Crystal, System, Method, Remark, Result
Ga-Zn-O in the amorphous phase (Ga:Zn at. ratio 1:1), "O atom (bonded to 1 Ga and 3 Zn; 3.00 Å from the defect) at an O vacancy holding one H (charge -1; as H on metal; the missing O was bonded to 2 Ga and 1 Zn; nearest metals Zn at 1.7 Å, Ga at 1.7 Å, Ga at 2.1 Å, Zn at 3.4 Å and Ga at 3.5 Å)", LAK on r2SCAN geometries, such values missed their lab check; a learned potential made the glass; metals trap two of the electrons, ¹⁷O NMR quadrupolar coupling parameter C_Q 2.72 MHz
clean Co(0001), "surface Co atom (bonded to 9 Co, and to N of the adsorbate; 0.2 Å above the adsorbate-free surface's top heavy atom) beside intact adsorbed HNMe2, adsorbed at a surface density of 1.19 × 10¹⁴ per cm²", PBEsol ΔSCF on r2SCAN+rVV10 geometries, "its lab check passed, but had no case like this; its calibration, in a metal, may not carry over; about the mean of a spin-split line", "EB(Co 2p3/2) (EF = 0, calibrated to one experimental line) 778.24 eV"
O vacancy with added 2 F near the interface of SiO2 on the polar faces of 4H-SiC, "2.6 Å into a-SiO2 from interface 1, SiO2/4H-SiC(0001) (Si face)", r2SCAN, one site in one model; not checked against measurements, "passivation energy gain relative to 2 free F atoms (positive = bound), for charge 0 both with and without the added atoms 10.65 eV; binding energy (positive if bound) relative to 2 free F atoms (Fermi level at the VBM of 4H-SiC) 10.16 eV; binding energy (positive if bound) relative to 2 free F atoms (Fermi level at mid-gap of 4H-SiC) 10.65 eV; binding energy (positive if bound) relative to 2 free F atoms (Fermi level at the CBM of 4H-SiC) 10.65 eV"
"bare, unpassivated (-111) surface of the monoclinic polymorph of ZrO2", "O atom (in C4H9O; bonded to C, and to Zr of the surface; accepting an H bond from O) of reacted tBuOH (split into C4H9O (on Zr) and H (on O)), adsorbed at a surface density of 0.75 × 10¹⁴ per cm²", PBEsol ΔSCF on r2SCAN+rVV10 geometries, not checked against measurements; other products may be lower, core-level O 1s binding-energy shift (relative to O bonded to H and C in gaseous tBuOH) -2.47 eV
amorphous Al2O3 on amorphous InGaZn4O7, O atom (bonded to 3 Al at 1.80 to 1.90 Å; 1.9 Å from the defect's centre; 3.8 Å into the amorphous Al2O3 from the interface) at an O vacancy (charge +2; 5.1 Å into the amorphous Al2O3 from the interface) in a stack, PBEsol ΔSCF on HSE06 geometries, atoms' shifts narrowly missed their lab check; one small model of the interface; includes a wider rearrangement of the stack, EB − ⟨EB⟩ for O 1s (average taken inside the amorphous Al2O3 without the defect) 1.88 eV; O 1s initial-state shift with respect to the average binding energy in the interior of the amorphous Al2O3 without the defect 1.91 eV; screening contribution to the O 1s binding-energy shift with respect to the average inside the a-Al2O3 without the defect -0.03 eV
the reactant complex of the gas-phase ligand exchange MoCl5 + Al(N(CH3)2)3 → Mo(N(CH3)2)Cl4 + Al(N(CH3)2)2Cl, doublet, ωB97X-D3(BJ), -, d(Al–Cl) for the bond formed by the reaction 2.69 Å; Al-Cl Mayer bond order (bond formed by the reaction) 0.24
the aqueous cleavage of the Si-C bond of Si(OSiH3)2(OH)-CH3 (a cluster model of a low-k organosilicate) by water (helped by ethylenediamine), "3 further explicit waters, etchant at 1 mol/L, associative path", PBE0-D3(BJ)/SMD//B3LYP-D4, this method missed its lab check; the change with temperature is unreliable, log10 of the Eyring rate constant per bond (s⁻¹) at 80 °C and 1 M etchant -11.2
polar orthorhombic (Pca21) Hf0.75Zr0.25O2 with Si on 3.12% of the cation sites, "stress-free, one quasi-random Hf23Zr8SiO64 cell, single domain, axis 1 the long one and 3 along the polarization as counted from fluorite", LDA, not checked against measurements, elastic stiffness coefficient c44 (Voigt notation) 88 GPa; elastic stiffness coefficient c55 (Voigt notation) 86 GPa; elastic stiffness coefficient c66 (Voigt notation) 127 GPa